Calculations on a (0001)-oriented PdHfF6 surface [R-3] (terminated by a half-occupied layer of Pd, with 3 F beneath) with r²SCAN yield an energy of occupied surface states above the valence band maximum of 0.36 eV, a bulk CBM minus lowest unoccupied surface-state energy of 0.30 eV and a scalar surface stress ½ Tr f (positive if tensile) of 0.0 N/m.